First-principles data

DFT (PBEsol) run on (11-20) MoN2V surface (space group P-6m2), film thickness 8.4 Å finished: E_vac − EF = 4.4 eV
DFT (PBEsol) run on Ag4Al2La, (100) surface slab, about 10 Å thick, orientation given in the ordered crystal's axes, with gold in place of the outermost silver finished: E_vac − EF = 4.3 eV
MVS run on MgPtSc, (001) surface slab, about 8 Å thick, orientation given in the ordered crystal's axes, with titanium in place of the outermost scandium finished: E_vac − EF = 3.9 eV
r2SCAN+SOC run on (110) IrYb surface (space group Pm-3m), film thickness 13.9 Å finished: E_vac − EF = 3.6 eV
r2SCAN+SOC run on Y3PtAu2In3 (space group P-62m), (10-10) surface, 13.3 Å film finished: E_vac − EF = 3.5 eV
r2SCAN+SOC run on (100) C4Ti3W surface (space group I4/mmm), film thickness 6.4 Å finished: E_vac − EF = 3.8 eV
r2SCAN meta-GGA run on (101) CoPRh surface (space group P4/nmm), film thickness 9.0 Å finished: E_vac − EF = 4.4 eV
HSE06 hybrid DFT run on (100) Ni5Pt4 surface (space group I4/mmm), film thickness 7.8 Å (remark: doubtful: the cells may be in different spin or electronic states, so their differences needn't come from the stated change) finished: E_vac − EF = 4.4 eV